DFT results

We ran PBEsol on ScRhTe in F-43m, cubic and found that its bulk modulus B0 is 125 GPa.